Formula, Space group, Case, Functional, Remark, Result
trigonal Ca1 Mg5 Se6, #157, -, HSE, -, cell volume per atom 27.6 A^3/atom
monoclinic Cd1 Cu1 Ga1 Hg1 Se4, #5, -, vdW-DF-C09, doubtful: it includes the strain energy of another functional's geometry, mixing energy relative to CuHg2GaSe4 and CuCd2GaSe4 in the I-42m structure 0.268 meV atom⁻¹
tetragonal Ag1 Cu2 Pt1, #123, -, r²SCAN, -, lattice parameter a 2.821 angstrom; c-axis lattice parameter 6.979 angstrom; ρ_calc 12.86 g/cm^3; mean NN distance 2.629 angstrom; shortest interatomic distance 2.607 angstrom
orthorhombic Sc8 Se1 Te3, #38, -, GGA-PBEsol, -, DOS within ~0.4 eV of EF 0.886 states/eV per atom; mixing energy relative to Sc2Te and Sc2Se in the I4/mmm structure 14.39 meV atom⁻¹
orthorhombic Ge6 Ti5 Zr5, #38, -, r²SCAN, -, DOS within ~0.4 eV of EF 0.584 states/eV per atom
tetragonal Cu1 Ga1 Ge1 Zr1, #129, "H_i^{×}, 32-atom supercell", r²SCAN, -, maximum host-atom displacement Δr_max 0.135 angstrom
rhombohedral Ga2 In3 P1 Sb4, #160, "Bi_Sb (site 2 of 4), sublattice concentration 1/16", PET-OMAD-S (machine-learned potential), -, substitution energy 0.32 eV
tetragonal Ru3 Si2 Ta1(110) slab, #123, 8.2 Å slab, r²SCAN+SOC, -, DOS within ~0.2 eV of EF 0.495 states/eV per atom
orthorhombic Cd2 Hg1 Mg2 Te5, #44, -, PET-MAD-S 1.6 (machine-learned potential), -, enthalpy of formation -0.71 eV per atom
A15 Nb3Ir, -, "Fe_Ir, sublattice concentration 1/8", r²SCAN, -, DOS within ~0.4 eV of EF 0.683 states/eV per atom
cubic Ga1 Ni4 Zr1, #216, -, HSE, -, DOS within ~0.4 eV of EF 0.578 states/eV per atom
α-TeO2, #92, "In_Te, sublattice concentration 1/8", r²SCAN, -, "lattice parameter a 4.970 angstrom; c-axis lattice parameter 7.198 angstrom; ⟨dNN⟩ (dopant site, 4-fold coordination) 2.158 angstrom; ΔV_atom/V_atom -1.661 %"